- Pca2₁ Hf0.5Zr0.5O2, stress-free, one quasi-random Hf16Zr16O64 cell, single domain, axis 1 the long one and 3 along the polarization as counted from fluorite: HSE06 (remark: not checked against measurements) piezoelectric constant e33 -1.35 C/m², piezoelectric constant e31 -1.92 C/m², piezoelectric constant e32 -1.59 C/m², piezoelectric constant e15 -0.31 C/m², piezoelectric constant e24 0.59 C/m²
- aqueous cleavage of the Si-O bond of SiF3-OPO(OH)2 (a cluster model of phosphosilicate glass) by HF with H3O⁺, 3 further explicit waters, etchant at 1 mol/L, its parts already together, associative path: LC-ωPBE-D3(BJ)/SMD//B3LYP-D4 (remark: this method missed its lab check) Gibbs energy of the reactant complex relative to the separated reactants (25 °C) 5.9 kJ/mol, Gibbs energy of the first transition state relative to the separated reactants (Si-F forms and H transfer, 25 °C) 22.8 kJ/mol, Gibbs energy of the first intermediate relative to the separated reactants (adduct, 25 °C) -25.2 kJ/mol, Gibbs energy of the second transition state relative to the separated reactants (Si-O forms, 25 °C) -15.1 kJ/mol, Gibbs energy of the second intermediate relative to the separated reactants (adduct, 25 °C) -32.7 kJ/mol, Gibbs energy of the third transition state relative to the separated reactants (Si-O breaks, 25 °C) -6.3 kJ/mol
- AlMe2Cl adsorbed on a free monolayer of MoSe2, coverage 0.66 per nm², intact: RPBE-D3//r2SCAN+rVV10 (remark: not checked against measurements) adsorption energy (against half a free [AlMe2Cl]2 molecule) -0.08 eV
- substrate-free ZrO2 film with a thickness of 8 cation layers, cut parallel to the (011) plane of the polar Pca21 crystal, polar axis c, 1×2 cell, with 1 × (F⁻ added on the positive face and O replaced by F on the negative face) per 76 Å² cell: one-shot HSE06 on r2SCAN+rVV10 orbitals and geometries (remark: not checked against measurements; includes the effect of the field from its faces' net charge; it may have no barrier to the lower form; only metastable) excess energy per surface area (mean of both faces, relative to the crystal and free HF and H2O at 0 K) 1.135 J/m², energy relative to the bulk monoclinic (P21/c) phase and free HF and H2O at 0 K 397.5 meV per cation
- aqueous conversion of [Mn(NH3)4(H2O)2]²⁺ (octahedral, sextet) to [Mn(NH3)4(H2O)]²⁺ (trigonal bipyramidal, sextet), balanced by liquid water: LC-ωPBE-D3(BJ)/SMD//B3LYP-D4 with no outer waters (remark: not checked against measurements) standard Gibbs energy change at 25 °C -2.4 kJ/mol
- CH3CH2OH* dissociation to CH3CHOH* + H* at the (111) surface of nickel: rev-vdW-DF2 C-H distance in the transition state (breaking bond) 1.60 Å, magnitude of the transition state's imaginary frequency (rigid slab) 786 cm-1, net Bader charge on the adsorbate in the transition state -0.01 e, zero-point correction to the forward barrier -0.19 eV
- AlMe2(OiPr) adsorbed on Si(110), with one H on each top Si atom, coverage 0.80 per nm², intact: rev-vdW-DF2//r2SCAN+rVV10 (remark: not checked against measurements; counts from the monomer, though the vapour can be largely dimers) adsorption energy (negative if bound) -0.52 eV
- CH3OH* on Si-terminated C54-TiSi2(111): rev-vdW-DF2 (remark: this method missed its lab check on binding energies) harmonic free energy of adsorption at 10 Pa (200 °C) 0.73 eV, harmonic free energy of adsorption at 10 Pa (300 °C) 0.97 eV, harmonic free energy of adsorption at 10 Pa (400 °C) 1.20 eV
- fluorine interstitial in a-In2O3, charge -1, as a fluoride ion, with F bonded to In at 2.24 Å, In at 2.40 Å, In at 2.41 Å, In at 2.58 Å: r2SCAN (remark: a learned potential made the glass) highest harmonic wavenumber of the defect's atoms, with the host held 306 cm-1, Bader charge of that F -0.82 e
- gas-phase reaction Ir(acac)(CO)2 → Ir(acac)(CO) + CO, acac: acetylacetonate: optB88-vdW//PBE0-D3(BJ) (remark: not checked against measurements) reaction enthalpy at 298 K 289.0 kJ/mol
- 4H-SiC [P63mc], interstitial C next to interstitial F, 4H polytype, charge -2, spin 1/2, about Cs symmetry, nucleus: Si with 4 C at 1.80 to 1.93 Å and 1 F at 1.91 Å, 1.8 Å from the atom with the most spin, mean of 2 alike: DD-PBE0 on HSE06 geometries (remark: the isotropic part lacks core polarization) isotropic ²⁹Si hyperfine coupling a -30.5 MHz, axial ²⁹Si hyperfine coupling b (A∥ = a + 2b) -3.63 MHz
- P21/c HfO2 with 6.25% of the cations replaced by Mg, charge-balanced by O vacancies at 3.12% site concentration, stress-free, one quasi-random Hf30Mg2O62 cell: r2SCAN (remark: not checked against measurements) energy relative to the polar Pca21 phase -62.7 meV per formula unit
- N_O defect in a-Ga-Zn-O (Ga/Zn = 1/5), at an O site originally bonded to Zn at 1.82 Å, Zn at 2.05 Å, Zn at 2.12 Å, Zn at 2.18 Å: r2SCAN (remark: a learned potential made the glass; not checked against measurements, and a related check on crystals missed; one site in one model) reaction energy of filling the O vacancy (negative if favourable) (from ½N2, charge 0 when empty and -1 when filled, Fermi level at the conduction band minimum) 0.37 eV, reaction energy of filling the O vacancy (negative if favourable) (from ½N2, charge +2 when empty and -1 when filled, Fermi level at the conduction band minimum) 0.43 eV
- layer of P adatoms on tetragonal MoSi2(110) with Mo/Si termination, 1.25 nm² cell: optB88-vdW//rev-vdW-DF2 (remark: not checked against measurements; at best metastable in rev-vdW-DF2) mean formation energy per adsorbate (16.8 per nm², against PH3(g) and H2(g)) -0.29 eV
- gas-phase release of a singly charged fluorine cation from GeFCl2⁺ to form GeCl2: ωB97M-V//ωB97X-D3(BJ) (remark: not checked against measurements) dissociation energy at 0 K 11.66 eV
- O vacancy near the interface of monoclinic-phase HfO2(001) on an amorphous SiO2 layer, 3.5 Å into the monoclinic HfO2 from interface 2, at a site bonded to 3 Hf: TASK (remark: one site in one model; a nearby site is lower; a lower state of another sort isn't counted; the same calculation in HSE06 missed its lab check) effective correlation energy U (charge 0) 1.27 eV